{"formula": "barium silver antimonide (BaAgSb)", "sg": "P6₃/mmc", "case": "(0001)-oriented surface, terminated by half a plane of Ba over AgSb, from the bulk band edges", "xc": "r²SCAN+rVV10", "remark": "The ionisation energy lies outside the usual range, so it may be wrong", "ionization potential [eV]": 1.21}
{"formula": "YₓIn₁₋ₓTaO₄ (x = 0.35)", "sg": "P2/c", "case": "random solid solution", "xc": "r2SCAN", "volume [Å³/atom]": 12.3}
{"formula": "CsOH·3H₂O", "sg": "P2₁/c", "case": "(001)-oriented surface, terminated by CsH over O", "xc": "r²SCAN+rVV10", "surface energy [J/m2]": 0.31}
{"formula": "Mg2SnS4", "sg": "Pnma", "case": "Sn vacancy, in the growth that favours it most", "xc": "r²SCAN with HSE06 band edges", "remark": "further charges may be stable", "formation energy with Fermi level in mid gap [eV]": 2.58}
{"formula": "ordered Hf₀.₅Zr₀.₅O₂", "sg": "Pc", "case": "Mg-on-Hf substitution adjacent to a W-on-Hf substitution, compositionally ordered alloy", "xc": "HSE06", "remark": "some electrons of Mg_Hf–W_Hf(-5) may be the host's own; Mg_Hf–W_Hf(-5) may not be converged; some electrons of W_Hf(-3) may be the host's own", "binding energy (positive if they attract) (Mg_Hf(-2) + W_Hf(-3) → Mg_Hf–W_Hf(-5)) [eV]": -0.67}
{"formula": "Zn4SeS3", "sg": "R3m", "case": "Ni on Zn's site, site 3a at 0 0 0", "xc": "r²SCAN with HSE06 band edges", "emission width at 300 K (hole capture at charge -1) [eV]": 0.26}
{"formula": "molybdenite (molybdenum disulphide)", "sg": "P6₃/mmc", "case": "N-on-S substitution adjacent to a Mo-site vacancy", "xc": "HSE06", "remark": "N_S–v_Mo can rearrange into a lower defect", "binding energy (positive if they attract) (N_S(0) + v_Mo(0) → N_S–v_Mo(0)) [eV]": 0.63}
{"formula": "bismuth pyrotitanate", "sg": "C2/m", "case": "H in an interstitial position", "xc": "r²SCAN with HSE06 band edges", "transition level above valence band (+1/-1) [eV]": 2.89, "transition level below conduction band (+1/-1) [eV]": 0.97}
{"formula": "C2 Si1 Ti4", "sg": "Cmcm", "case": "(130)-oriented surface, terminated by Si over Ti", "xc": "r2SCAN", "tensile surface stress averaged over directions [N/m]": 2.5}
{"formula": "calcium tin arsenide (Ca₅Sn₂As₆)", "sg": "Pbam", "case": "migration of the Ca vacancy, ion charge: 2, path: the easiest", "xc": "r²SCAN+rVV10 on a learned potential's paths", "migration barrier [eV]": 0.45}
{"formula": "potassium lithium gallium fluoride (K₂LiGaF₆)", "sg": "Fm3̄m", "case": "Ni-on-Li substitution", "xc": "HSE06", "transition level above valence band (+3/+2) [eV]": 0.12, "transition level below conduction band (+3/+2) [eV]": 8.90, "transition level above valence band (+2/+1) [eV]": 0.90, "transition level below conduction band (+2/+1) [eV]": 8.13, "transition level above valence band (+1/0) [eV]": 6.88, "transition level below conduction band (+1/0) [eV]": 2.15}
{"formula": "B2 In1 O6 Sc1", "sg": "R3̄", "case": "(101̄4)-oriented surface, terminated by half a plane of O over half a plane of O and ScInB₂O₂", "xc": "r2SCAN", "outer atoms move out from slab middle (O) [Å]": -1.18}
{"formula": "C₆H₈MnO₄S₂", "sg": "P2₁2₁2", "xc": "HSE06", "calculated layer band gap [eV]": 3.92}
{"formula": "chromium diboride", "sg": "P6₃/mmc", "case": "(0001)-oriented surface, terminated by 2 B over Cr and, on the other side, terminated by Cr over B", "xc": "r2SCAN", "mean surface energy [J/m²]": 3.73, "mean tensile surface stress averaged over directions [N/m]": 2.1}
{"formula": "strontium bismuth oxide (SrBiO₃)", "sg": "C2/c", "case": "F-on-O substitution, 8f position, fractional coordinates 0.08, 0.23, 0.06, with the compound's decomposition products as reservoirs", "xc": "r²SCAN with HSE06 band edges", "remark": "further charges may be stable", "formation energy with Fermi level at valence band top (charge +1) [eV]": 0.14, "formation energy with Fermi level at valence band top (charge -1) [eV]": 2.34}
{"formula": "As1 Nb2 S10", "sg": "P2₁2₁2", "xc": "r²SCAN+rVV10", "layer thickness between outermost nuclei [Å]": 8.63, "layer spacing in the crystal [Å]": 7.20, "shortest contact between layers [Å]": 3.12}
{"formula": "bixbyite indium(III) oxide", "case": "Mg-on-In substitution adjacent to a Zn-on-In substitution", "xc": "HSE06", "binding energy (positive if they attract) (Fermi level at mid-gap) [eV]": 0.48, "binding energy (positive if they attract) (Fermi level at the conduction band's bottom) [eV]": -0.37, "binding energy (positive if they attract) (between neutral defects) [eV]": 1.51}
{"formula": "Cd1 Cu2 S2 Se2 Sn1", "sg": "Fmm2", "case": "Li-on-Cd substitution", "xc": "HSE06", "transition level above valence band (0/-1) [eV]": 0.05, "transition level below conduction band (0/-1) [eV]": 0.81}
{"formula": "barium pentatitanate", "sg": "P2₁/c", "case": "Ba-site vacancy", "xc": "r²SCAN with HSE06 band edges", "remark": "further charges may be stable", "unpaired electrons (charge +3)": 1, "unpaired electrons (charge +2)": 2, "unpaired electrons (charge -2)": 0.00}
{"formula": "Ba3Al4O9", "sg": "P-1", "case": "self-trapped electron", "xc": "r2SCAN", "trapping energy [eV]": 0.26, "level below conduction band [eV]": 1.14, "distortion energy [eV]": 0.88}
{"formula": "γ2-CoZn₁₃", "case": "(001)-oriented surface, terminated by Zn over Zn and 2 Zn and, on the other side, terminated by Zn over 2 Zn", "xc": "r2SCAN", "mean surface energy [J/m²]": 1.18, "mean tensile surface stress averaged over directions [N/m]": 1.6}
{"formula": "silver copper chromium fluoride (AgCuCrF₆)", "sg": "C2/c", "case": "(110)-oriented surface, terminated by Cu (out of CuCrF) over 2 F (out of 3 F), F (out of 3 F), CrF (out of CuCrF) and F, from the bulk band edges", "xc": "r²SCAN+U", "electron affinity [eV]": 5.15}
{"formula": "monoclinic zirconium dioxide", "sg": "P2₁/c", "case": "Sc-on-Zr substitution adjacent to F in an interstitial position", "xc": "HSE06", "remark": "Sc_Zr–F_i(0) can rearrange into a lower defect; the host may rearrange around Sc_Zr–F_i(0); Sc_Zr–F_i can rearrange into a lower defect; shallow levels aren't counted", "highest stable charge [e]": 0}
{"formula": "CuHg2AlTe4", "sg": "Pmn21", "case": "N on Te's site, site 2a at 0 0.14 0.65, in the growth that favours it most", "xc": "r²SCAN+rVV10 with HSE06 band edges", "formation energy with Fermi level at valence band top (charge 0) [eV]": 4.13, "formation energy with Fermi level at valence band top (charge -1) [eV]": 4.17}
{"formula": "gallium nitride", "case": "Zn-on-Ga substitution adjacent to a Ga-site vacancy", "xc": "HSE06", "remark": "Zn_Ga–v_Ga(+1) can rearrange into a lower defect; the host may rearrange around Zn_Ga–v_Ga(+1); Zn_Ga–v_Ga can rearrange into a lower defect", "binding energy (positive if they attract) (Fermi level at the valence band's top) [eV]": 1.60}
{"formula": "zinc-blende AlAs", "sg": "F-43m", "case": "O on As's site next to a vacancy of As", "xc": "r2SCAN", "remark": "the host may rearrange around O_As–v_As(0); O_As–v_As can rearrange into a lower defect", "binding energy (positive if they attract) (O_As(+1) + v_As(-1) → O_As–v_As(0)) [eV]": 1.34}
{"formula": "silver iridium fluoride (AgIrF₆)", "sg": "R3̄", "case": "(112̄0)-oriented surface, terminated by F over F", "xc": "r2SCAN", "outer atoms move out from slab middle (F) [Å]": -0.03}
{"formula": "Ir1 Sb1 Te1", "sg": "P2₁3", "case": "I-on-Te substitution", "xc": "HSE06", "remark": "further charges may be stable", "transition level above valence band (+1/0) [eV]": 1.23, "transition level below conduction band (+1/0) [eV]": 0.03}
{"formula": "zinc oxide", "case": "Caᵢ diffusion, doubly positive", "xc": "RPA+ on HSE06's orbitals", "remark": "In r2SCAN a form with the displaced host atom further from the guest, or the host further rearranged, lies up to 0.3 eV below the lowest compact form; this method missed its lab check", "migration barrier (within the (0 0 1) plane) [eV]": 0.47}
{"formula": "Na2ZnV2O7", "sg": "P-421m", "case": "(100) surface, ending in NaO over VO, from the bulk band edges", "xc": "HSE06", "ionization potential [eV]": 6.76}
{"formula": "Sr2Sb", "sg": "I4/mmm", "case": "(101) surface, ending in Sr over Sr and Sb", "xc": "r²SCAN+rVV10", "work function [eV]": 2.27}
{"formula": "V₁.₅Cr₁.₅S₄", "sg": "C2/m", "case": "random solid solution", "xc": "r2SCAN", "formation energy [eV/atom]": -1.15}